ScRuSn (I4/mmm, no. 139) by DFT-r2SCAN => ratio of the second-greatest to the greatest of the three principal plasma energies 1, share of sunlight that a flat surface absorbs 50 %, transmittance of daylight through a film 10 nm thick 17 %, plasmonic quality −ε1/ε2 at 250 nm 0.268, reflectance at 250 nm 47 %, contrast of the reflectance between polarisations at 250 nm 11 points
LiMnTiO<sub>4</sub> (C2/c, no. 15) by r²SCAN+U => shear modulus 67 GPa, Young's modulus 170 GPa